PBEsol predicts that LiSc2NbO6 [P21/c, #14] has a bulk modulus K of 111 GPa.